Simulation summary

formula & symmetry & system & method & remark & lattice relaxation energy in charge state 0, starting from the relaxed structure of charge state -1 [eV] & HR factor, q = 0, starting at the q = -1 geometry \\
\hline
diamond cubic Si & Fd-3m, no. 227 & germanium–indium complex (Ge$_{Si}$–In$_{Si}$), total magnetization (μB): 1 for q = 0, 0 for q = -1 & HISS & from an extrapolated curve; such values missed their lab check & 0.14 & 6.3 \\